{"compound": "MnHoPS", "space_group": "Pnma", "method": "r2SCAN+rVV10", "formation energy per atom [eV/atom]": -1.5}
{"compound": "BiCuInSe4", "space_group": "C2/m", "method": "r2SCAN+rVV10", "formation energy per atom [eV/atom]": -0.4}